Calculated properties

- AgLiS6Ta2 (Cmmm): DFT (PBEsol) volume 19 Å³/atom
- Mo2S3Se (P3m1), at 1.5 GPa: GFN1-xTB (tight binding) (remark: doubtful: it relaxed to a cell whose proportions differ from the given one's by over 8%) volume 18 Å³/atom
- W5MoN6 (Imm2): PET-OMAD-S (machine-learned potential) bulk modulus 354 GPa
- OsSe2 (Pnnm): DFT-LDA bulk modulus 171 GPa